Simulation summary

We ran SevenNet-0+D3(BJ) (machine-learned potential) on hexagonal Si3N4 (P63/m, #176) (P = 15 GPa, starting from P63) and found that its enthalpy difference with respect to the P63/m structure is 0.000 meV atom⁻¹.